Simulation summary

We ran PET-OMat-S (machine-learned potential) on TaTi3Mo4 (Pmmm, No. 47) and found that its B0 is 179 GPa.
When WZnAl2 (I-4m2) (+1% biaxial strain in the (001) plane) is calculated with HSE06 hybrid DFT, the volume is 14.8 Å³/atom.
When Rb2Zn2OSe2 (C2/m) (+2% uniaxial strain along [100]) is calculated with DFT-LDA, the total energy per atom referenced to zero strain is 2.447 meV/atom and the axial stress under uniaxial loading (tensile positive) is 1.730 GPa.
We ran vdW-DF3-opt1 on Cu2SnGeP4 (I-4) and found that its volume is 19.8 Å³/atom.
When rhombohedral graphite (C) (R-3m) (+1% uniaxial strain along [11-20]) is calculated with rVV10, the total energy per atom referenced to zero strain is 2.759 meV/atom and the axial stress under uniaxial loading (tensile positive) is 9.834 GPa.
When CaPbF6 (Fm-3m) (at 6 GPa) is calculated with evGW0@PBEsol, the calculated band gap is 8.34 eV.
We ran HSE06 hybrid DFT on BaMgPt2O6 (Amm2, No. 38) and found that its calculated band gap is 2.36 eV.
We ran v2-sregTM on ZrOSe (P4/nmm) (on the lattice of ZrOS) and found that its calculated smallest direct gap is 0.456 eV.
We ran r2SCAN meta-GGA on MgZr3 (I4/mmm) (-0.75% biaxial strain in the (001) plane) and found that its ⟨vF⟩ is 2.510 10⁵ m/s, its total energy per atom referenced to zero strain is 1.250 meV/atom and its half-trace of the in-plane stress tensor (compression negative) is -1.133 GPa.
When ZrGaSi (P-6m2, No. 187) is calculated with OFR2, the E_f is -0.36 eV atom⁻¹.
When BaCa3Te4 (Cmmm, No. 65) is calculated with DFT (PBEsol) (remark: without LO-TO splitting), the maximum zone-center phonon frequency (no LO-TO splitting) is 202 cm-1.
We ran r2SCAN meta-GGA on MgCdZnS3 (R3m, No. 160) (ε_[11-20] = -1%, uniaxial) and found that its volume is 22.4 Å³/atom.
We ran r2SCAN meta-GGA on Hf2N2S (P-3m1, No. 164) and found that its frequency of the lowest Γ-point optical mode (negative values denote imaginary frequencies) is 122.5 cm-1, its mean phonon thermal conductivity κph at a temperature of 300 K is 14.36 W m⁻¹ K⁻¹, its κ_lat ⊥ c at 300 K is 17.03 W m⁻¹ K⁻¹, its phonon thermal conductivity along the c-axis at 300 K is 9.008 W m⁻¹ K⁻¹ and its average lattice thermal conductivity of the isotopically pure crystal at 300 K is 14.55 W m⁻¹ K⁻¹.
We ran HSE06 hybrid DFT on VTi3Si2Ge2 (Pmmm) and found that its calculated band gap is 0.00 eV.
When Sn3SiGe4 (Cm, No. 8) (ε_[001] = +1.5%, uniaxial) is calculated with PET-OMat-S (machine-learned potential), the frequency of the lowest Γ-point optical mode (negative values denote imaginary frequencies) is 36.57 cm-1.
We ran r2SCAN meta-GGA on MnNi5 (Cmmm, No. 65) and found that its volume is 11.0 Å³/atom.